When a surface Hf atom (bonded to 6 O, and to F of the adsorbate; 1.0 Å below the adsorbate-free surface's top heavy atom) beside reacted ClF3 (split into ClF2 (on Hf and O) and F (on Hf)) on hydroxylated monoclinic HfO2(001), with 7.6 bridging OH per nm² (coverage 0.95 per nm²) is calculated with PBEsol ΔSCF on r2SCAN+rVV10 geometries (remark: its lab check passed, but had no case like this; its calibration, in a metal, may not carry over; other products may be lower; less sure for a transition metal in a compound), the E_B(Hf 4f7/2) (adsorbate-free surface E_vac = 0, calibrated to one experimental line) is 20.87 eV.